1. alpha-cristobalite SiO₂ (101) surface, single silanol coverage 4.9 /nm², reaction O-Zr(NMe2)3* → O-ZrH(NMe2)2* + MeN=CH2 (β-hydride elimination; following O-H* + Zr(NMe2)4 → O-Zr(NMe2)3* + HNMe2; the grafted Zr is bonded to one O and one OH of the surface), slab model with a 1.63 nm² lateral cell: HSE06-D3(BJ)//r2SCAN+rVV10 (remark: not checked against measurements) energy change of reaction, final state = separated products 2.41 eV, best-site reaction energy, products separated 2.37 eV, reaction energy, final state = products on the surface before desorption 1.45 eV, desorption energy of the gas-phase product 0.96 eV
2. the reaction CoCl2* → CoCl* + Cl* on Co/Si-terminated CoSi(100): rev-vdW-DF2 (remark: this method puts whole depositions too far uphill) surface reaction energy ΔE, each adsorbate in its own cell 0.47 eV
3. otherwise H-passivated Si(001)-2×1 surface with rebonded SB steps, reaction PH2* + H* → PH* + H2(g) (elimination from an adsorbed fragment; the group's H leaves with the other site's H) at two neighbouring rebonded atoms at a step's foot (Si-PH2 and Si-H), slab model with a 4.73 nm² lateral cell: RPBE//r2SCAN+rVV10 (remark: not checked against measurements) best-site reaction energy, products separated 1.21 eV
4. the reaction Al(CH3CH(CH2)CH3)(Cp)* → Al(Cp)* + CH3CH(CH2)CH3* on Al/Ni-terminated NiAl(110): RPBE//rev-vdW-DF2 (remark: this method puts whole depositions too far uphill) surface reaction energy ΔE, each adsorbate in its own cell -0.21 eV